## Mo(PF2)(PF3)* → Mo(PF3)* + PF2* on Mo(110)
r2SCAN+rVV10//rev-vdW-DF2 results
remark: the same calculation in rev-vdW-DF2 missed its lab check
barrier height from the adsorbed reactant to the transition state: 0.34 eV

## RuO3(OH)* → RuO3* + OH* on Ru(10-11)
rev-vdW-DF2 results
remark: this method missed its lab check; a bond is so stretched that an adsorbate may be little more than its pieces
barrier height from the adsorbed reactant to the transition state: 0.44 eV